## amorphous InGaZnO4 (cooled at 270 K/ps), O atom (of a hydroxyl; neighbours Ga at 1.87 Å (which has 4 O), In at 2.26 Å (6 O); H at 0.983 Å; 0.98 Å from the defect) at interstitial H (charge +1; as a hydroxyl; nearest metals Ga at 2.4 Å, Ga at 2.6 Å, In at 2.7 Å, In at 2.8 Å and Ga at 2.9 Å), 1 eV broadening, energy scale calibrated to ZnO's measured peak
r2SCAN with half a core hole results
remark: not checked against measurements; a learned potential made the glass
O K-edge absorption cross section at the 1st of 2 peaks: 0.82 Mb
O K-edge absorption cross section at the 2nd of 2 peaks: 1.47 Mb

## amorphous In-Ga-Zn oxide (In:Ga:Zn = 5:1:3), O atom (neighbours Ga at 1.86 Å (which has 4 O), Zn at 1.96 Å (4 O), In at 2.22 Å (6 O), In at 2.41 Å (6 O)), defect-free, quenched sample 4, 1 eV broadening, energy scale calibrated to ZnO's measured peak
r2SCAN with a full core hole results
remark: not checked against measurements; a learned potential made the glass
O K-edge absorption cross section at the 1st of 2 peaks: 1.07 Mb
O K-edge absorption cross section at the 2nd of 2 peaks: 1.10 Mb

## amorphous mixed oxide of indium, gallium and zinc in the atomic proportions 4:2:3, O atom (neighbours Ga at 1.88 Å (which has 4 O), In at 2.05 Å (5 O), In at 2.06 Å (5 O); 2.43 Å from the defect) at an O vacancy (charge 0; the missing O was bonded to 3 In and 1 Zn; nearest metals Zn at 1.8 Å, In at 2.1 Å, In at 2.6 Å, In at 2.7 Å and Ga at 3.1 Å), 1 eV broadening, energy scale calibrated to ZnO's measured peak
r2SCAN with half a core hole results
remark: not checked against measurements; a learned potential made the glass
O K-edge absorption cross section at the 1st of 5 peaks: 0.69 Mb
O K-edge absorption cross section at the 2nd of 5 peaks: 0.88 Mb
peak absorption cross section σ_peak at the oxygen K edge (3rd peak out of 5): 0.83 Mb
maximum cross-section of the 4th of 5 peaks in the O K-edge absorption spectrum: 0.85 Mb
maximum cross-section of the 5th of 5 peaks in the O K-edge absorption spectrum: 0.64 Mb

## amorphous oxide of In and Ga in the atomic ratio 3:1, O atom (neighbours Ga at 1.83 Å (which has 4 O), Ga at 1.87 Å (4 O), In at 2.27 Å (6 O); 2.13 Å from the defect) at an O vacancy (charge +2; the missing O was bonded to 1 In and 2 Ga; nearest metals Ga at 2.0 Å, Ga at 2.1 Å, In at 2.2 Å, Ga at 3.2 Å and In at 3.2 Å), 1 eV broadening, energy scale calibrated to ZnO's measured peak
r2SCAN with half a core hole results
remark: not checked against measurements; a learned potential made the glass
O K-edge absorption cross section at the 1st of 4 peaks: 1.09 Mb
O K-edge absorption cross section at the 2nd of 4 peaks: 1.29 Mb
peak absorption cross section σ_peak at the oxygen K edge (3rd peak out of 4): 0.83 Mb
maximum cross-section of the 4th of 4 peaks in the O K-edge absorption spectrum: 0.42 Mb